DFT results

r2SCAN predicts that Zn6Sb3As (R-3m) has a density of states within about 0.2 eV of the Fermi level of 0.267 states/eV per atom.
r²SCAN+D3(BJ) predicts that NiAs-type SnCu (under 9 GPa) has a density of states within about 0.2 eV of the Fermi level of 0.284 states/eV per atom and a mean Fermi velocity of 12.13 10⁵ m/s.
PBE gives ordered Si0.5Ge0.25Sn0.25 (R3m) (under uniaxial strain of -1.5% in the [11-20] direction) a density of states within about 0.2 eV of the Fermi level of 0.070 states/eV per atom, an energy relative to the unstrained cell of 1.810 meV/atom and a uniaxial stress, positive in tension of -1.460 GPa.
r2SCAN predicts that Ta2AuPd (Pmmm) has a density of states within about 0.2 eV of the Fermi level of 0.569 states/eV per atom and a mean Fermi velocity of 5.809 10⁵ m/s.
PBEsol predicts that HfZr2TaSi4 (Pmm2) has a density of states within about 0.2 eV of the Fermi level of 0.478 states/eV per atom.
LDA gives AgInAu2Sn (P3m1) (under 6 GPa) a density of states within about 0.2 eV of the Fermi level of 0.323 states/eV per atom.
PBEsol predicts that LiPtIn2 (Fm-3m) has a density of states within about 0.2 eV of the Fermi level of 0.254 states/eV per atom and a mean Fermi velocity of 10.78 10⁵ m/s.
PBEsol predicts that CsCl-type NiMn (sheared by +4.5% between the [001] and [110] axes) has a density of states within about 0.2 eV of the Fermi level of 0.767 states/eV per atom, a spin polarisation near the Fermi level of -64.81 %, a largest spin moment on one atom of 3.315 μB, an energy relative to the unstrained cell of 8.815 meV/atom and a shear stress of 5.365 GPa.